Calculated properties

Task: estimate the r2SCAN+rVV10//rev-vdW-DF2 result for the reaction Al(acac)(CH3)2* → Al(CH3)2* + acac* on Rh(100) (acac: acetylacetonate) (remark: this method puts whole depositions too far uphill).
Answer: energy change of the surface reaction, each species adsorbed on its own 0.62 eV

Task: estimate the r2SCAN on r2SCAN+rVV10 geometries result for an O atom (in C6H17HfN2O; bonded to H and Hf, and to La of the surface; accepting an H bond from O) of the adsorbed product of the step O-Hf(NEtMe)3* + H2O → O-Hf(NEtMe)2(OH)* + HNEtMe (earlier: Hf(NEtMe)4 binds at O-H and loses NEtMe as HNEtMe) on hydroxylated hexagonal La2O3(0001), with 10.0 OH per nm² (coverage 0.83 per nm²) (remark: one of several forms of this termination; the surface is metastable, as it has a lower form; the product may have lower forms; a little less sure, as it converged slowly).
Answer: Bader atomic charge q(O) in the core-hole final state, hole charge counted -0.79 e and screening electrons gained by the adsorbate with the core hole (Bader count, which overstates charge transfer) 0.17

Q: What does r²SCAN give for an O atom (bonded to 1 Ga and 2 Zn; 3.40 Å from the defect) at interstitial H (charge +1; as a hydroxyl; nearest metals Zn at 2.4 Å, Zn at 2.5 Å, Zn at 2.5 Å, Zn at 2.7 Å and In at 3.2 Å) in amorphous InGaZnO_x (In/Ga/Zn molar ratio 1/1/4) (remark: such values missed their lab check; a learned potential made the glass; the sign means little, as η is near 1)?
A: The ¹⁷O NMR quadrupolar coupling parameter C_Q is 5.71 MHz and the ηQ is 0.91.

Q: What does r²SCAN give for a free-standing (111) slab, 0.71 nm thick, of elemental silver (space group Fm-3m, #225) (thickness: 3 atomic layers, top-side adsorbate: ordered H at 6.9 atoms/nm², temperature: 300 K, transport direction: [1-21]) (remark: not checked against measurements; the adsorbed layer is unstable against desorbing as molecules)?
A: The ballistic conductance per unit width for a Fermi level shift of -0.2 eV is 5.78 G₀/nm, the ballistic conductance per unit width for a Fermi level shift of -0.1 eV is 5.63 G₀/nm, the ballistic conductance per unit width for a Fermi level shift of +0.1 eV is 5.60 G₀/nm and the ballistic conductance per unit width for a Fermi level shift of +0.2 eV is 6.23 G₀/nm.

Q: What does r2SCAN + one-dimensional multiphonon theory with HSE06 coupling give for F on O's site in Si2N2O (space group Cmc21) (net spin 1 μB at charge 0 and 0 μB at charge -1, in a metastable form at charge 0) (remark: one charge is never the lowest (negative U); it has rearranged away from the named sites; one vibration describes it poorly; from an extrapolated curve; other routes probably dominate; near or past the s-wave limit, so it only shows fast capture; such values missed their lab check badly, and real capture can be far faster)?
A: The direct non-radiative multiphonon capture cross-section for holes at room temperature, defect initially in charge state -1 is 2.4e-13 cm².

Q: What does r2SCAN on HSE06 geometries give for Mn on Ga's site next to interstitial Li in wurtzite GaN (space group P63mc) (charge 0, spin 5/2, about Cs symmetry, nucleus: Ga with 4 N at 1.92 to 1.96 Å, 3.18 Å from the atom with the most spin, mean of 2 alike) (remark: the isotropic part lacks core polarization; in a test radical the isotropic part was over 25% off the all-electron value)?
A: The isotropic hf interaction constant a of ⁶⁹Ga is 8.34 MHz and the ⁶⁹Ga anisotropic hyperfine parameter b (A∥ = a + 2b) is 0.51 MHz.

Task: estimate the r2SCAN+rVV10 result for a gain peak (mostly the antisymmetric deformation of CH3 bonded to Si; the lower in wavenumber of 2 such) in the infrared difference spectrum (after less before, reacting groups only, field normal to the surface, 20 cm-1 line width) of the step S-H* + SiMe3(NMe2) → S-SiMe3* + HNMe2 on (110) face of zinc-blende ZnS covered with one H2S per outermost zinc atom, with one in three molecules dissociated into SH and H (cell area 1.2 nm²) (remark: the product may have lower forms).
Answer: harmonic frequency ω 1431 cm^-1

Task: estimate the harmonic transition-state theory on r2SCAN+rVV10//rev-vdW-DF2 result for the surface step Ni(NO)(ads) → Ni(ads) + NO(ads) on NiAl(100) with Al termination (remark: the same calculation in rev-vdW-DF2 missed its lab check on barriers).
Answer: 200 °C forward rate constant, log10(k/s⁻¹) 1.2, 300 °C forward rate constant, log10(k/s⁻¹) 3.2, 400 °C forward rate constant, log10(k/s⁻¹) 4.6 and log10(k_rev/s⁻¹) at 300 °C, per site at unit coverages -7.3